Calculated properties

compound & space group & case & theory & calculated direct band gap [eV] & experimental value \\
\hline
As$_2$Se$_3$ & #12 & +2% strain along the [010] axis, no transverse cell relaxation & PBE0 & 1.596 & unstrained As2Se3 (phase not stated): smallest direct gap 2.0 eV (single crystal, 300 K, optical absorption) \\
CsBiCl$_6$ (cesium bismuth chloride) & #166 & - & DFT (r2SCAN) & 0.899 & - \\
AuI (gold iodide) & #63 & - & DFT (LDA) & 2.145 & - \\
ilmenite CdSnO3 & R-3 & -2% uniaxial strain along [11-20] & DD-RSH-CAM & 4.103 & unstrained CdSnO3 (ilmenite, R-3): band gap 3.07 eV \\
double perovskite TaAlSr$_2$O$_6$ & - & +2% strain along the [110] axis, no transverse cell relaxation & DFT (LDA) & 3.384 & - \\
LaYAl$_2$O$_6$ (lanthanum yttrium aluminum oxide) & #44 & - & PBE0@PBE & 6.803 & - \\
PbSnS$_2$ (lead tin sulfide) & #38 & - & optB86b-vdW & 0.836 & - \\
CdBeGe$_2$As$_4$ & #121 & - & hybrid DFT (HSE06) & 0.317 & - \\